Computed values

HISS + transition-state theory with r2SCAN prefactors run on interstitial hydrogen in amorphous indium tungsten zinc oxide (In:W:Zn = 3:1:2), 155-atom sample no. 1 (remark: a learned potential made the glass; the activation energy is too high, to judge by measurements on In-Ga-Zn oxides) finished: effective activation energy of defect diffusion, charge state +1, 100 to 400 °C = 1.05 eV, Arrhenius pre-exponential of the diffusivity as log10(D_0 in cm²/s), q = +1, T = 100–400 °C = -2.0